compound & method & remark & log10 of the forward rate constant in s⁻¹ (200 °C) & log10 of the forward rate constant in s⁻¹ (300 °C) & log10 of the forward rate constant in s⁻¹ (400 °C) & log10 of the backward rate constant in s⁻¹ (300 °C, per site at unit coverages) \\
\hline
the reaction TiCp(NH)Cl3* → TiCpCl3* + NH* on N/Ti-terminated TiN(100) & harmonic transition-state theory on optB88-vdW//rev-vdW-DF2 & the same calculation in rev-vdW-DF2 missed its lab check on barriers & -9.1 & -5.0 & -2.1 & 7.1 \\